Formula, Space group, System, Functional, Remark, Result
Cu3Al4, R-3m, "(11-20) surface, 7.0 Å film", HSE06, doubtful: it includes the strain energy of another functional's geometry, surface energy 1.12 J/m2
UFe4Sn2, P42/mnm, -, PBEsol, doubtful, density of states within about 0.4 eV of the Fermi level 1.244 states/eV per atom; spin polarisation near the Fermi level -42.45 %; largest spin moment on one atom 2.004 μB